First-principles data

Pd5Mg (space group Cmmm) by PET-OMat-S (machine-learned potential) -> VRH shear modulus G 42.62 GPa, modulus of elasticity (Hill average) 115.9 GPa, Poisson's ratio (Hill) 0.360, longitudinal wave velocity of the polycrystalline aggregate 4.425 km/s, polycrystalline transverse sound velocity 2.071 km/s, elastic-constant Debye temperature TD 278.4 K
cubic LaNiSb (space group F4̄3m) by PET-OMat-S (machine-learned potential) -> VRH shear modulus G 38.50 GPa, modulus of elasticity (Hill average) 99.90 GPa, elastic stiffness constant C11 178.7 GPa, elastic stiffness constant C12 33.89 GPa, elastic stiffness constant C44 24.52 GPa, Poisson's ratio (Hill) 0.297
rhombohedral ordered Hg₀.₄Zn₀.₆S (space group R3m) by PET-MAD-S 1.6 (machine-learned potential) -> VRH shear modulus G 22.54 GPa, modulus of elasticity (Hill average) 60.67 GPa, elastic stiffness constant C11 92.77 GPa, elastic stiffness constant C12 49.73 GPa, elastic stiffness constant C13 45.30 GPa, elastic stiffness constant C33 128.3 GPa
trigonal ordered BiSI₀.₂₅Cl₀.₇₅ (space group P3m1) by HSE06+D3(BJ) -> VRH shear modulus G 13.68 GPa, modulus of elasticity (Hill average) 34.95 GPa, elastic stiffness constant C11 66.95 GPa, elastic stiffness constant C12 22.43 GPa, elastic stiffness constant C13 14.25 GPa, elastic stiffness constant C33 26.87 GPa
Sn3Ge3SeS3Te2 (space group Cm) by PET-OMAD-S (machine-learned potential) -> VRH shear modulus G 18.14 GPa, modulus of elasticity (Hill average) 47.00 GPa, maximum phonon frequency at Γ (simulation cell) 219.2 cm⁻¹, enthalpy of mixing ΔH_mix from the Cm end members Sn₃Ge₃Se₄Te₂ and Sn₃Ge₃S₄Te₂ -1.186 meV per atom, Poisson's ratio (Hill) 0.295, longitudinal wave velocity of the polycrystalline aggregate 3.320 km/s
orthorhombic ordered Mg₀.₂₅Cd₀.₇₅Se₀.₂₅Te₀.₇₅ (space group Amm2) by PET-OMat-S (machine-learned potential) -> VRH shear modulus G 12.73 GPa, modulus of elasticity (Hill average) 34.15 GPa, maximum phonon frequency at Γ (simulation cell) 253.6 cm⁻¹, Poisson's ratio (Hill) 0.341, longitudinal wave velocity of the polycrystalline aggregate 3.250 km/s, polycrystalline transverse sound velocity 1.597 km/s
Al7N2P4As (space group R3m) by PBEsol -> VRH shear modulus G 41.72 GPa, modulus of elasticity (Hill average) 109.3 GPa, elastic stiffness constant C11 145.3 GPa, elastic stiffness constant C12 70.26 GPa, elastic stiffness constant C13 56.63 GPa, elastic stiffness constant C33 213.8 GPa
YBO2Se (space group Cmc21) by PBEsol -> VRH shear modulus G 18.27 GPa, modulus of elasticity (Hill average) 49.41 GPa, Poisson's ratio (Hill) 0.352, longitudinal wave velocity of the polycrystalline aggregate 4.677 km/s, polycrystalline transverse sound velocity 2.233 km/s, elastic-constant Debye temperature TD 279.7 K
monoclinic Ga₂Ge₂O₇ (space group C2/m) by SevenNet-0 (machine-learned potential) -> VRH shear modulus G 46.13 GPa, modulus of elasticity (Hill average) 125.6 GPa, Poisson's ratio (Hill) 0.362, longitudinal wave velocity of the polycrystalline aggregate 6.456 km/s, polycrystalline transverse sound velocity 3.004 km/s, elastic-constant Debye temperature TD 443.4 K
Mg2Zn5Te7 (space group R3m) by PET-OMat-S (machine-learned potential) -> VRH shear modulus G 16.83 GPa, modulus of elasticity (Hill average) 44.23 GPa, elastic stiffness constant C11 64.04 GPa, elastic stiffness constant C12 31.43 GPa, elastic stiffness constant C13 22.11 GPa, elastic stiffness constant C33 78.35 GPa
monoclinic YSc₂In₂N₅ (space group C2/m) by PET-OMAD-S (machine-learned potential) -> VRH shear modulus G 103.1 GPa, modulus of elasticity (Hill average) 259.5 GPa, Poisson's ratio (Hill) 0.259, longitudinal wave velocity of the polycrystalline aggregate 7.011 km/s, polycrystalline transverse sound velocity 3.999 km/s, elastic-constant Debye temperature TD 572.8 K
tetragonal ordered Ba₀.₅Sr₀.₅MoO₄ (space group I4̄m2) by LDA+U -> VRH shear modulus G 17.93 GPa, modulus of elasticity (Hill average) 49.55 GPa, elastic stiffness constant C11 127.6 GPa, elastic stiffness constant C12 28.42 GPa, elastic stiffness constant C13 40.22 GPa, elastic stiffness constant C33 160.8 GPa
RbBiCl3F (space group Cm) by r2SCAN -> VRH shear modulus G 9.76 GPa, modulus of elasticity (Hill average) 24.38 GPa, Poisson's ratio (Hill) 0.249, longitudinal wave velocity of the polycrystalline aggregate 2.774 km/s, polycrystalline transverse sound velocity 1.602 km/s
monoclinic CaFeS₂O₈ (space group C2/m) by PBEsol -> VRH shear modulus G 32.53 GPa, modulus of elasticity (Hill average) 82.77 GPa, largest on-site spin moment 3.442 μ_B, Poisson's ratio (Hill) 0.272, longitudinal wave velocity of the polycrystalline aggregate 5.707 km/s, polycrystalline transverse sound velocity 3.193 km/s
LiNbRhGa (space group F-43m) by PET-OMat-S (machine-learned potential) -> VRH shear modulus G 73.46 GPa, modulus of elasticity (Hill average) 188.8 GPa, elastic stiffness constant C11 201.5 GPa, elastic stiffness constant C12 118.7 GPa, elastic stiffness constant C44 107.8 GPa, Poisson's ratio (Hill) 0.285
rhombohedral PbB₂HfSe₆ (space group R3̄) by MACE-MPA-0 (machine-learned potential) -> VRH shear modulus G 16.04 GPa, modulus of elasticity (Hill average) 42.66 GPa, elastic stiffness constant C11 77.89 GPa, elastic stiffness constant C12 35.22 GPa, elastic stiffness constant C13 29.19 GPa, elastic stiffness constant C33 47.90 GPa
Hf2PdN (space group R-3m) by PET-OMat-S (machine-learned potential) -> VRH shear modulus G 66.78 GPa, modulus of elasticity (Hill average) 177.2 GPa, elastic stiffness constant C11 282.5 GPa, elastic stiffness constant C12 105.7 GPa, elastic stiffness constant C13 112.5 GPa, elastic stiffness constant C33 311.6 GPa
Hf2ZnIn (space group P4/mmm) by PET-MAD-S 1.6 (machine-learned potential) -> VRH shear modulus G 46.91 GPa, modulus of elasticity (Hill average) 121.4 GPa, elastic stiffness constant C11 157.9 GPa, elastic stiffness constant C12 61.44 GPa, elastic stiffness constant C13 78.98 GPa, elastic stiffness constant C33 130.6 GPa
trigonal MgCd₂Zn₃S₆ (space group P3m1) by MACE-MPA-0 (machine-learned potential) -> VRH shear modulus G 21.22 GPa, modulus of elasticity (Hill average) 56.80 GPa, elastic stiffness constant C11 93.00 GPa, elastic stiffness constant C12 41.05 GPa, elastic stiffness constant C13 37.02 GPa, elastic stiffness constant C33 111.5 GPa
Zr2Mo2CN (space group P2/m) by SevenNet-0 (machine-learned potential) -> VRH shear modulus G 72.18 GPa, modulus of elasticity (Hill average) 194.2 GPa, Poisson's ratio (Hill) 0.345, longitudinal wave velocity of the polycrystalline aggregate 6.303 km/s, polycrystalline transverse sound velocity 3.064 km/s, elastic-constant Debye temperature TD 421.2 K
cubic CsLiTeO₄ (space group F4̄3m) by SevenNet-l3i5 (machine-learned potential) -> VRH shear modulus G 10.00 GPa, modulus of elasticity (Hill average) 26.54 GPa, elastic stiffness constant C11 31.90 GPa, elastic stiffness constant C12 22.43 GPa, elastic stiffness constant C44 16.41 GPa, Poisson's ratio (Hill) 0.327
orthorhombic In₄BAs₅ (space group Imm2) by SevenNet-l3i5 (machine-learned potential) -> VRH shear modulus G 20.21 GPa, modulus of elasticity (Hill average) 53.25 GPa, Poisson's ratio (Hill) 0.318, Vickers hardness HV from an empirical formula 3.052 GPa, longitudinal wave velocity of the polycrystalline aggregate 3.741 km/s, polycrystalline transverse sound velocity 1.935 km/s
tetragonal Mo₂IrRh (space group I4/mmm) by MACE-MPA-0 (machine-learned potential) -> VRH shear modulus G 171.7 GPa, modulus of elasticity (Hill average) 435.1 GPa, elastic stiffness constant C11 477.7 GPa, elastic stiffness constant C12 242.5 GPa, elastic stiffness constant C13 205.3 GPa, elastic stiffness constant C33 541.8 GPa
cubic NaCaCdAs (space group F4̄3m) by PET-OMAD-S (machine-learned potential) -> VRH shear modulus G 18.89 GPa, modulus of elasticity (Hill average) 48.24 GPa, elastic stiffness constant C11 60.38 GPa, elastic stiffness constant C12 23.91 GPa, elastic stiffness constant C44 19.34 GPa, Poisson's ratio (Hill) 0.277